Computed values

formula & symmetry & functional & result \\
\hline
C$_{16}$H$_{10}$HgN$_{4}$S$_{4}$ & C2, No. 5 & hybrid DFT (HSE06) & computed smallest direct gap 3.44 eV; computed energy gap including spin-orbit interaction 3.44 eV; computed direct gap E$_{g}$,dir with spin-orbit coupling included 3.44 eV \\
BrF$_{2}$KSn & P2$_{1}$/m, No. 11 & r²SCAN+rVV10 & computed smallest direct gap 4.01 eV; computed energy gap including spin-orbit interaction 3.84 eV \\
Li$_{3}$Np$_{2}$Se$_{6}$Y & C2/m, No. 12 & DFT (r2SCAN) & computed smallest direct gap 0.99 eV; computed energy gap including spin-orbit interaction 0.37 eV \\
Cl$_{4}$FrTl$_{3}$ & Cmmm, No. 65 & hybrid DFT (HSE06) & computed smallest direct gap 3.74 eV; computed energy gap including spin-orbit interaction 3.39 eV; computed direct gap E$_{g}$,dir with spin-orbit coupling included 3.43 eV \\
Ba$_{2}$F$_{2}$Fe$_{2}$OS$_{2}$ & I4/mmm, No. 139 & hybrid DFT (HSE06) & computed smallest direct gap 3.20 eV \\
LaHCl2 & R3m & hybrid DFT (HSE06) & computed smallest direct gap 5.63 eV; computed energy gap including spin-orbit interaction 5.62 eV \\
As$_{2}$CeCs$_{2}$O$_{6}$ & C2/m, No. 12 & hybrid DFT (HSE06) & computed smallest direct gap 2.51 eV; computed energy gap including spin-orbit interaction 2.43 eV \\
RbAgPu2Cl8 & P2/m & hybrid DFT (HSE06) & computed smallest direct gap 3.46 eV \\
Na2MgPt2O6 & C2/m & DFT (r2SCAN) & computed smallest direct gap 2.64 eV; computed energy gap including spin-orbit interaction 2.31 eV \\
CsKPtS2 & Imm2 & hybrid DFT (HSE06) & computed smallest direct gap 2.96 eV; computed energy gap including spin-orbit interaction 2.37 eV; computed direct gap E$_{g}$,dir with spin-orbit coupling included 2.93 eV \\
Ba$_{2}$ClInO$_{3}$ & P4/nmm, No. 129 & hybrid DFT (HSE06) & computed smallest direct gap 4.10 eV; computed energy gap including spin-orbit interaction 3.40 eV \\
C6H10N4O & P-1 & hybrid DFT (HSE06) & computed smallest direct gap 5.18 eV; computed energy gap including spin-orbit interaction 5.10 eV \\